DFT results

La2 O6 Pu1 Rb2 in C2/m / r2SCAN+U / average Bader volume of Rb: 27.1 Å3 / average Bader volume of La: 19.9 Å3 / average Bader volume of Pu: 17.1 Å3 / average Bader volume of O: 17.9 Å3
Al5 Mn1 Y1 in P4/mmm / r²SCAN / real permittivity ε′ at 633 nm: -1.9 / absorptive part ε_2 of the complex permittivity for 633 nm light: 22